Compound & Space group & System & Theory & Remark & Result \\
\hline
wurtzite aluminum nitride & - & substitutional Ge on the Al site complexed with interstitial N, charge +1, spin 1/2, about Cs symmetry, nucleus: N with 1 Ge at 1.84 Å and 3 Al at 1.89 to 1.94 Å, 2.82 Å from the atom with the most spin, mean of 2 alike & hybrid DFT (HSE06) & - & isotropic ¹⁴N hyperfine coupling a 2.76 MHz; axial ¹⁴N hyperfine coupling b (A∥ = a + 2b) 0.90 MHz; quadrupole coupling eQVzz/h of ¹⁴N 1.97 MHz; field-gradient asymmetry η 0.17; net spin on the atom (in its Voronoi cell) 0.014 electrons; net s spin on the atom (in its PAW sphere) 0.001 electrons \\
hexagonal gallium nitride & - & substitutional Ca on the Ga site complexed with Li in an interstitial position, charge +1, spin 1/2, about Cs symmetry, nucleus: N with 4 Ga at 1.92 to 1.95 Å, 2.81 Å from the atom with the most spin, mean of 2 alike & DD-PBE0 on HSE06 geometries & - & isotropic ¹⁴N hyperfine coupling a 3.80 MHz; axial ¹⁴N hyperfine coupling b (A∥ = a + 2b) 3.71 MHz; quadrupole coupling eQVzz/h of ¹⁴N 0.27 MHz; net spin on the atom (in its Voronoi cell) 0.066 electrons \\
β-silicon nitride & No. 176 & substitutional Os on the Si site, charge -1, spin 1/2, about Cs symmetry, nucleus: N with 2 Si at 1.66 to 1.68 Å and 1 Os at 2.01 Å, 2.01 Å from the atom with the most spin, mean of 2 alike & DD-PBE0 on HSE06 geometries & - & isotropic ¹⁴N hyperfine coupling a 1.57 MHz; axial ¹⁴N hyperfine coupling b (A∥ = a + 2b) 3.26 MHz; quadrupole coupling eQVzz/h of ¹⁴N -1.95 MHz; net spin on the atom (in its Voronoi cell) 0.071 electrons \\
zincblende boron nitride & - & substitutional Mg on the B site, charge +1, spin 1, about C3v symmetry, nucleus: N with 3 B at 1.51 to 1.53 Å and 1 Mg at 1.85 Å, with the most spin, mean of 3 alike & r²SCAN on HSE06 geometries & probably depends on the cell's size; in a test radical the isotropic part was over 25% off the all-electron value & isotropic ¹⁴N hyperfine coupling a 6.71 MHz; axial ¹⁴N hyperfine coupling b (A∥ = a + 2b) 6.08 MHz \\